Compound & Space group & Theory & Remark & E$_{mix}$ (ref. ScSb$_2$S$_4$Br and ScSb$_2$Se$_4$Br, both C2/m) [meV/atom] \\
\hline
ScSb2Se2S2Br & C2/m & r²SCAN+D3(BJ)-ATM & doubtful: it includes the strain energy of another functional's geometry & -16.55 \\
monoclinic ScSb$_2$Se$_3$SBr & Cm & r²SCAN+D3(BJ)-ATM & doubtful: it includes the strain energy of another functional's geometry & -7.780 \\